1. ordered ZrCuSiAs0.5P0.5 [P4mm]: DFT (r2SCAN) lattice constant a 3.614 Å, lattice constant c 9.614 Å
2. δ-Pd2Al3 [P-3m1], Fe substituting for Al (11-fold site), site fraction 1/18: DFT (r2SCAN) lattice constant a 4.211 Å, lattice constant c 5.172 Å, mean distance from the doped site to its 11 nearest neighbours 2.790 Å, change in volume per atom -0.003 %
3. ordered Mg0.5Zn0.5Sc [Fm-3m]: DFT (r2SCAN) lattice constant a 6.907 Å
4. SrPdP [P213], In substituting for Pd, 1 in 8: DFT (r2SCAN) lattice constant a 6.492 Å, mean distance from the doped site to its 3 nearest neighbours 2.569 Å, change in volume per atom 3.138 %
5. BaZrO3 [I4/mcm], Ir substituting for Zr, 1 in 6: DFT (r2SCAN) lattice constant a 5.887 Å, lattice constant c 8.371 Å, mean distance from the doped site to its 6 nearest neighbours 2.037 Å, change in volume per atom -2.426 %
6. MgTi2Nb [P4/mmm], Zr substituting for Ti, site fraction 1/16: DFT (r2SCAN) lattice constant a 3.322 Å, lattice constant c 6.816 Å, mean distance from the doped site to its 13 nearest neighbours 3.088 Å, change in volume per atom 1.000 %
7. LiSc2NbN4 [Fmm2]: DFT (r2SCAN) lattice constant a 6.215 Å, lattice constant b 9.043 Å, lattice constant c 6.221 Å
8. NbVO5 [C2/m], Mo substituting for Nb, site fraction 1/6: r2SCAN+D3(BJ) (remark: doubtful: a label or description may not fit the structure that was computed) lattice constant a 9.916 Å, lattice constant b 3.691 Å, lattice constant c 10.92 Å